HSE06 hybrid DFT gives the C_Si–As_Si center in alpha-quartz silica (charge 0, spin 1/2, about C1 symmetry, nucleus: O with 1 Si at 1.62 Å and 1 As at 1.73 Å, 1.73 Å from the atom with the most spin, the lower in isotropic coupling's size of 2 such) (remark: this charge is never the stable one) an atomic p spin population ρp (PAW sphere) of 0.029 electrons.